First-principles data

Within r2SCAN+rVV10, a short-circuited metal-insulator-metal stack (metal: Mo(110), insulator: wurtzite Al₀.₆₇Sc₀.₃₃N(0001)) (8 cation planes thick, ordered alloy with zigzag chains of the rarer cation, bcc Mo strained to fit the film, abrupt single-domain model, with Ru in place of the metal of the electrode's first plane at its top interface, polarized away from the top interface, at the interface that the polarization points away from) (remark: not checked against measurements; an electrode reconstructed) is found to have a distance from the film's outermost cations to the electrode's first plane of 2.51 Å, a buckling of the electrode's first plane of 0.37 Å, a Bader charge of the nearer half of the electrode of 2.00 e/nm², a mean Bader charge of the film's outermost N of -1.93 e and a greatest height of the film's N beyond its outermost cations of 0.74 Å.